First-principles data

| formula | symmetry | case | functional | remark | result |
|---|---|---|---|---|---|
| MgCl$_{2}$(10-14) | - | reaction Mg* + 2 Cl* + Hacac(g) → Mg vacancy + MgCl(acac)(g) + HCl(g) at a top Mg atom (originally bonded to 5 Cl), periodic surface cell, 1.56 nm² in area | rev-vdW-DF2//r²SCAN+rVV10 | r2SCAN+rVV10 missed its lab check on which materials etch | overall reaction energy per removed atom 2.44 eV |
| clean AlN(10-10) surface | - | reaction Mg (adatom) + Al (top layer) → Mg (top layer) + Al (adatom) (incorporation of an adatom), slab model with a 1.23 nm² lateral cell | RPBE//r²SCAN+rVV10 | not checked against measurements | incorporation energy E$_{inc}$, negative for favourable incorporation 0.20 eV |
| Cu(111) (clean surface) | - | surface Cu atom (bonded to 9 Cu, and to O of the adsorbate; 0.1 Å above the adsorbate-free surface's top heavy atom; one of 3 alike) beside adsorbed atomic O, adsorbed at a surface density of 1.14 × 10¹⁴ per cm² | r²SCAN+rVV10 | - | shortest Cu–Cu bond length 2.47 Å; maximum Cu–Cu bond length 2.66 Å; copper–oxygen bond distance to the adsorbate 1.87 Å |
| low-density a-InGaZnO$_{4}$ (ρ = 5.53 g/cm³) | - | In atom (bonded to 6 O; 3.75 Å from the defect) at interstitial H (charge -1; as H on metal; nearest metals Zn at 1.7 Å, In at 1.9 Å, Zn at 3.0 Å, Ga at 3.3 Å and Ga at 3.5 Å) | LAK on r²SCAN geometries | such values missed their lab check, which had only other elements; a learned potential made the glass; usually not the lowest form at this charge | ¹¹⁵In NMR quadrupolar coupling parameter C_Q 181 MHz |
| SiCl$_{4}$ adsorbed on a clean 4H-SiC (11-20) slab | - | molecular adsorption, coverage 0.93 nm⁻² | r²SCAN+rVV10 | at best metastable, as a reacted form is lower in r2SCAN+rVV10 | surface distortion energy 0.03 eV; ΔE$_{def}$ of the adsorbate 0.04 eV; interaction energy of the deformed adsorbate and surface -0.72 eV; nonlocal dispersion contribution to the adsorption energy -0.39 eV; adsorption-induced change in zero-point energy 0.02 eV; top harmonic vibrational wavenumber of the adsorbate 628 cm-1 |
| cubic Al | Fm-3m | tensile loading in the [221] direction, uniaxial stress state | r2SCAN | - | energy relative to the unstrained structure at 1% tensile strain 0.6 meV atom⁻¹; energy relative to the unstrained structure at 2.5% tensile strain 3.4 meV atom⁻¹; energy relative to the unstrained structure at 5% tensile strain 12.7 meV atom⁻¹; energy relative to the unstrained structure at 7.5% tensile strain 26.3 meV atom⁻¹; energy relative to the unstrained structure at 10% tensile strain 42.6 meV atom⁻¹; energy relative to the unstrained structure at 12.5% tensile strain 59.6 meV atom⁻¹ |
| bare Ru(0001) versus α-cristobalite SiO2(101) with 4.9 Si-H per nm² | - | initial uptake of tricarbonyl(trimethylenemethane)ruthenium after the inhibitor (dimethylamino)trimethylsilane (100 Pa; a layer with a one-molecule gap in each cell wherever it stays), at 10 Pa precursor | transition-state theory on rev-vdW-DF2//r²SCAN+rVV10 (no better than guessing on published processes) | this method missed its lab check on sticking probabilities; first steps on ideal surfaces, not a film's selectivity; this approach missed its lab check on selectivity; uptake on H-terminated cristobalite may be too high; uptake on Ru(0001) may be too high | log10 of the uptake rate on Ru(0001) over that on H-terminated cristobalite (150 °C) 22.6; log10 of the uptake rate on Ru(0001) over that on H-terminated cristobalite (250 °C) 18.9; log10 of the uptake rate on Ru(0001) over that on H-terminated cristobalite (350 °C) 16.3 |
| a free-standing (011) film of 8 cation layers cut from polar orthorhombic (Pca21) ZrO2 | - | polar axis c, at +1.5% biaxial strain, bare, faces named by its polarization as cut | r²SCAN+rVV10 | not checked against measurements; the film left that phase as it relaxed, and what it became depends on the search | effective coordination number in cation layer 1, counted from the positively polarized surface 5.5; effective coordination number in cation layer 2, counted from the positively polarized surface 6.4; effective coordination number in cation layer 3, counted from the positively polarized surface 6.1; effective coordination number in cation layer 4, counted from the positively polarized surface 6.2; effective coordination number in cation layer 5, counted from the positively polarized surface 6.2; effective coordination number in cation layer 6, counted from the positively polarized surface 6.1 |
| an isolated pair of neutral Kr and Re atoms | - | lowest electronic state found, relative to the separate atoms | scalar-relativistic ωB97M-V | not checked against measurements; lacks spin-orbit coupling, which matters here | interaction potential at an internuclear distance of 1.8 Å 9.453 eV; interaction potential at an internuclear distance of 2 Å 4.849 eV; interaction potential at an internuclear distance of 2.2 Å 2.578 eV; interaction potential at an internuclear distance of 2.4 Å 1.476 eV; interaction potential at an internuclear distance of 2.6 Å 0.881 eV; interaction potential at an internuclear distance of 2.8 Å 0.523 eV |
| isolated neutral Ne–Sc diatomic system | - | vs. E$_{cm}$, classical scattering on the repulsive part of V(r), lowest state found | scalar-relativistic LDA | not checked against measurements | momentum-transfer cross section at 100 eV 2.54 Å²; momentum-transfer cross section at 300 eV 1.36 Å²; momentum-transfer cross section at 1000 eV 0.651 Å²; momentum-transfer cross section at 3000 eV 0.270 Å² |
| zinc-blende GaP | - | W at the Ga position (WGa), charge state -1, free-carrier scattering neglected, defect concentration 1 × 10²⁰ cm⁻³ | PBEsol (partly with r²SCAN force constants) + T-matrix and Boltzmann transport | the same calculation in r2SCAN missed its lab check on dopants that give free carriers; from a small supercell, whose images affect the defect strongly | κ$_{lat}$ at 300 K with the defects modeled as pure mass disorder 35.7 W/mK |
| decomposition of chemisorbed or physisorbed AlFI$_{2}$ to surface-bound AlI$_{2}$ and F on Al/Rh-terminated RhAl(110) | - | - | harmonic transition-state theory on optB88-vdW//rev-vdW-DF2 | the same calculation in rev-vdW-DF2 missed its lab check on barriers; only an estimate, as no saddle converged | log10 of the reactive sticking coefficient at 300 °C 0.0 |